DFT results

According to PET-OMAD-S (machine-learned potential), Ta2W2Nb [I4mm] has a lowest optical phonon at the zone centre (negative if imaginary) of 78.84 cm⁻¹.
At the HSE06+D3 level, AlBr2I [P-1] (at 2 GPa) shows a lowest optical phonon at the zone centre (negative if imaginary) of 36.88 cm⁻¹.
According to GGA-PBEsol, orthorhombic ordered In0.4Ga0.6As [Imm2, orthorhombic] has a lowest optical phonon at the zone centre (negative if imaginary) of 45.23 cm⁻¹, a mean lattice thermal conductivity at 300 K of 13.24 W/(m K) and a mean lattice thermal conductivity at 300 K with a single isotope of each element of 13.30 W/(m K).
According to GGA-PBEsol, Zr3MoRu2 [P4/mmm] has a lowest optical phonon at the zone centre (negative if imaginary) of 86.09 cm⁻¹.